DFT results

- GaAlP2 (R3m): WC (remark: doubtful: it includes the strain energy of another functional's geometry) enthalpy of formation -0.5 eV atom⁻¹
- Sc$_4$Ti$_3$O$_{12}$ (R-3): optB88-vdW (remark: doubtful: it includes the strain energy of another functional's geometry) enthalpy of formation -3.6 eV atom⁻¹
- Sn$_2$GeSe$_6$ (R-3), two-dimensional (2D) nanosheet, 1-layer-thick film: PBE+D3(BJ) enthalpy of formation -0.2 eV atom⁻¹
- Na2Se3 (Cmc21): PBEsol enthalpy of formation -0.7 eV atom⁻¹
- Mg$_6$Sb$_3$As (Cm): PET-MAD-S 1.6 (machine-learned potential) enthalpy of formation -0.5 eV atom⁻¹
- Al$_4$P$_2$NAs (Pm): PBE enthalpy of formation -0.5 eV atom⁻¹
- Y$_6$Cd$_2$AlGaS$_{14}$ (P3): PET-MAD-S 1.6 (machine-learned potential) enthalpy of formation -1.8 eV atom⁻¹
- Ga$_2$AlAs$_3$ (Cc): MS2 (remark: doubtful: it includes the strain energy of another functional's geometry) enthalpy of formation -0.4 eV atom⁻¹
- Hf$_2$ZrCN (R3m): PBE enthalpy of formation -1.1 eV atom⁻¹
- InGaO3 (R-3): PBEsol (remark: doubtful: it includes the strain energy of another functional's geometry) enthalpy of formation -1.8 eV atom⁻¹
- Hf5Te4 (I4/m): PET-OMAD-S (machine-learned potential) enthalpy of formation -0.7 eV atom⁻¹
- HfPtSSe3 (Cm), sheet, 1 layer: PBE+D3(BJ) enthalpy of formation -0.7 eV atom⁻¹